Computed values

At the rev-vdW-DF2 level, SiMe4 adsorbed on bare TiN(111), ending in Ti (molecular adsorption, coverage 1.08 nm⁻²) (remark: at best metastable, as a reacted form is lower in r2SCAN+rVV10) shows a shortest C-Ti bond length between adsorbate and surface of 2.50 angstrom.